TiMnRuSn (space group I-4m2) by r2SCAN meta-GGA => per-atom electron population of the occupied Sn(5s) states 1.3, DOS-weighted average of E − E_VBM over occupied Sn 5s states -8.82 eV, per-atom electron population of the occupied Sn(5p) states 3.2, DOS-weighted average of E − E_VBM over occupied Sn 5p states -3.89 eV
Cs3Ba2UTe6 (space group No. 12) by r2SCAN+rVV10 => mean atomic volume 44.9 Å³ per atom
Sc6AlBi2 (space group No. 189) by r2SCAN meta-GGA => CIE 1976 lightness 71, a* 7, CIELAB b* 3, C*_ab 8
CrP5O15 (space group No. 7) by HSE06 hybrid DFT => magnitude of the largest Cr magnetic moment within atomic spheres 2.44 Bohr magnetons, magnitude of the largest O magnetic moment within atomic spheres 0.44 Bohr magnetons
RbNpF6 (space group No. 148) by r2SCAN+U => magnetization 0.17 T
NpH2F4 (space group No. 10) by r2SCAN+rVV10 => effective mass of electrons in the layer plane 6.3 mₑ, m_e* (DOS) 7.7 mₑ, conduction band effective density of states N_c at 300 K 5.3e+20 cm^-3, energy offset of the next same-spin conduction band 0.15 eV, absolute energy difference between the majority- and minority-spin conduction band edges 1.04 eV, hole eff. mass 6.3 mₑ
Ti3W2O12 (space group No. 60) by HSE06 hybrid DFT => calculated energy band gap 3.73 eV
Co3Ir5 (space group No. 15) by r2SCAN meta-GGA => net magnetic moment μ 0.94 Bohr magnetons per atom
Rb2Li2CeSe4 (space group No. 12) by r2SCAN+rVV10 => conduction-band effective mass along b 22 mₑ
BaZnPb (space group No. 194) by r2SCAN meta-GGA (remark: metallic, and in good metals electrons carry most of the heat) => B/G ratio 1.36, longitudinal wave velocity 3.14 km/s, transverse elastic wave velocity v_t 1.91 km/s, average sound velocity 2.12 km/s, θ_D 196 K, theoretical minimum κ_L 0.38 W m-1 K-1
Pt3InO6 (space group No. 65) by r2SCAN meta-GGA => d_NN(Pt–O) 1.97 Å, d_NN(In–O) 2.26 Å
Na3Sc2TcO6 (space group No. 12) by HSE06 hybrid DFT => calculated energy band gap 2.15 eV
YNi3Cu2 (space group No. 191) by r2SCAN meta-GGA => per-atom electron population of the occupied Y(4d) states 2.2, occupied Y 4d band center relative to the Fermi level -2.93 eV, per-atom electron population of the occupied Ni(3d) states 8.9, occupied Ni 3d band center relative to the Fermi level -1.67 eV, per-atom electron population of the occupied Cu(3d) states 9.7, occupied Cu 3d band center relative to the Fermi level -3.41 eV
Y3Ir3Zn (space group Cmcm) by r2SCAN meta-GGA => d_NN(Ir–Zn) 2.58 Å, smallest iridium–iridium separation d_min 2.62 Å, d_NN(Y–Ir) 2.86 Å
Zr3Mn2In (space group No. 123) by r2SCAN meta-GGA => plasma frequency 3.36 eV, Fermi velocity v_F (rms) 3.24 ×10⁵ m/s, λ × ρ_0 15.4 ×10⁻¹⁶ Ω m², minimum plasma energy ħω_p 1.45 eV, plasma frequency along the direction where it is highest 3.98 eV, resistivity–mean free path product along the best axis 11.0 ×10⁻¹⁶ Ω m²
Y3GeO7 (space group No. 20) by r2SCAN meta-GGA => per-atom electron population of the occupied Y(4d) states 1.1, DOS-weighted average of E − E_VBM over occupied Y 4d states -2.36 eV, per-atom electron population of the occupied Ge(4s) states 0.6, DOS-weighted average of E − E_VBM over occupied Ge 4s states -7.07 eV, per-atom electron population of the occupied Ge(4p) states 0.9, DOS-weighted average of E − E_VBM over occupied Ge 4p states -4.14 eV
CrSn2F11 (space group No. 45) by r2SCAN+U => chromium site moment 2.41 Bohr magnetons
PtS2 (space group P21/c) by r2SCAN+rVV10 shifted to the HSE06 gap => static refractive index n(0) 3.00, optical dielectric constant 9.02, optical constant n at 589 nm 3.32, long-wavelength Δn 0.824, Δn(589 nm) 1.030, photon energy hν at the 1 per micron onset of direct absorption 2.59 eV
Ca5TaN5 (space group Pbcm) by r2SCAN meta-GGA => conduction-band effective mass 0.44 mₑ
BaCrOsO6 (space group P312) by r2SCAN meta-GGA => m_e* (DOS) 2.3 mₑ, conduction band effective density of states N_c at 300 K 8.8e+19 cm^-3, energy offset of the next same-spin conduction band 0.00 eV, hole eff. mass 0.95 mₑ, density-of-states mass m_d* for holes 2.6 mₑ, 300 K effective density of valence-band states N_V 1.1e+20 cm^-3
Cu2Au4Zn3 (space group No. 12) by r2SCAN meta-GGA => C_abs/V of a small sphere in water (400–700 nm) 23 μm²/μm³, C_abs/V of a small sphere in water (700–1350 nm) 1.4 μm²/μm³
Ni5Pt6 (space group No. 10) by r2SCAN meta-GGA => Pt spin moment magnitude (with SOC) 0.38 Bohr magnetons, total spin mag. moment incl. SO coupling 6.72 μB per formula unit
C13H9NO5 (space group P-1) by r2SCAN+rVV10 => per-atom electron population of the occupied C(2p) states 2.6, DOS-weighted average of E − E_VBM over occupied C 2p states -4.98 eV, per-atom electron population of the occupied H(1s) states 0.7, DOS-weighted average of E − E_VBM over occupied H 1s states -5.31 eV, per-atom electron population of the occupied O(2p) states 4.5, DOS-weighted average of E − E_VBM over occupied O 2p states -3.42 eV
RhPt6Cu5 (space group No. 71) by r2SCAN meta-GGA => mean imaginary dielectric constant ε₂ due to interband transitions at wavelengths of 800 to 2500 nm 80